HSE06 predicts that CuHg2GaSe4 (I-42m, no. 121) has a computed E_gap of 0.48 eV.